First-principles data

r²SCAN gives Ga2NiLi3 (Imm2) a volume of 13 Å³ per atom. r²SCAN predicts that HgPbF8 (C2/m) has a volume of 18 Å³ per atom. HSE06 predicts that cubic MgRbF3 has a volume of 14 Å³ per atom. r2SCAN+U predicts that Fe3CoNi2O8 (Imm2) has a volume of 10 Å³ per atom.